First-principles data

formula; symmetry; case; functional; remark; result
NiPd2Fe; I4/mmm; -; EAM (force field); -; wavenumber of the lowest-lying optical phonon at the Brillouin zone centre (negative if imaginary) 129.7 1/cm
Zr2S2TeSe; Pmc21; -; rev-vdW-DF2; -; average volume per atom 25.7 Å³/atom
TlSrO6I; P312; -; MACE-MPA-0 (machine-learned potential); -; average volume per atom 16.2 Å³/atom
HfTiS4; C2/m; -; HSE06+D3(BJ); -; calculated lowest direct band-gap energy E_dir 1.131 eV
Y3Ir2AgIn3; P-62m; at 2 GPa; PBEsol; -; average volume per atom 20.7 Å³/atom
TaCsAs2O8; C2/m; (010) biaxial strain, ε = +1%; PBEsol; -; average volume per atom 18.3 Å³/atom
ordered Hg0.5Zn0.5S0.5Se0.5; P6_3mc; -; PBEsol; -; "wavenumber of the lowest-lying optical phonon at the Brillouin zone centre (negative if imaginary) 23.12 1/cm; strong optical absorption onset E_onset at 10 μm⁻¹ 2.115 eV; optical reflectance for 589 nm light 26.34 %; 589 nm refractive index 3.028; imaginary refractive index (589 nm) 0.466; 193 nm refractive index 2.046"
CuCo7Nb3Ti; R3m; uniaxially strained by -3% along [11-20]; r2SCAN; doubtful: the average over energy may be far from the value at the Fermi level itself, and can even change the other way; electronic density of states near the Fermi level (within about 0.4 eV) 1.295 states/eV per atom